[PET-OMAD-S (machine-learned potential)] gallium aluminum phosphide (GaAl₄P₅) in I-4m2: E_f = -0.5 eV atom⁻¹
[PBEsol+DMFT] CdCu3O4 in R3m: calculated bandgap energy = 1.9 eV
[PBEsol] LaGa6AlN8 in P-42m: average volume per atom = 12 Å3/atom
[LAK] chromium boride (CrB₃) in R-3m: E_f = -0.1 eV atom⁻¹
[TASK] SnSi5 in I-4m2, +1.2% uniaxial strain along [110]: calculated bandgap energy = 0.6 eV
[HSE06] Zr4AgSnC2 in P-6m2: calculated bandgap energy = 0.0 eV
[r2SCAN] ScTlGeCl6 in P312 (remark: doubtful): electron band mass = 3.79 m0
[r2SCAN+D3(BJ)] intermetallic HfZrAu₂Al₂ in Amm2: density of electronic states g(E) within roughly 0.4 eV on either side of the Fermi level = 0.306 states/eV per atom